First-principles data

dysprosium(10-10) (P63/mmc)/zirconium silicate (100) (I41/amd) by r2SCAN+rVV10 (remark: this method failed a lab check: work of separation) → interfacial work of separation 1.67 J/m2
iron diphosphide (101) (Pnnm)/strontium titanate (100) (Pm-3m) by r2SCAN+rVV10 → interfacial work of separation 1.76 J/m2, shortest nearest-neighbor distance across the interface 1.68 Å, potential step due to the interface dipole 0.571 eV
indium(110) (I4/mmm)/neodymium monotelluride (100) (Fm-3m) by r2SCAN+rVV10 → interfacial work of separation 1.22 J/m2, shortest nearest-neighbor distance across the interface 3.31 Å, contact potential across the interface 0.973 eV
neodymium oxyselenide (0001) (P-3m1)/Cu2HgSiSe4(010) (Pmn21) by r2SCAN+rVV10 → interfacial work of separation 0.666 J/m2, shortest nearest-neighbor distance across the interface 2.01 Å, potential step due to the interface dipole -0.738 eV
Fd-3m LaRu2(111) on P4/mmm NbIr(110) by r2SCAN+rVV10 → interfacial work of separation 3.49 J/m2, shortest nearest-neighbor distance across the interface 2.45 Å, contact potential across the interface -1.70 eV
RbErO2(10-14) (R-3m)/titanium dioxide (101) (I41/amd) by r2SCAN+rVV10 → interfacial work of separation 0.875 J/m2, shortest nearest-neighbor distance across the interface 1.77 Å, potential step due to the interface dipole -2.08 eV
hafnium nitride (100) (Fm-3m)/copper germanide (100) (Pmmn) by r2SCAN+rVV10 → interfacial work of separation 2.26 J/m2, shortest nearest-neighbor distance across the interface 2.81 Å, contact potential across the interface -2.66 eV
I4/mmm K2HgO2(110) on P63/mmc GaS(0001) by r2SCAN+rVV10 → interfacial work of separation 0.244 J/m2, shortest nearest-neighbor distance across the interface 3.32 Å, potential step due to the interface dipole -0.193 eV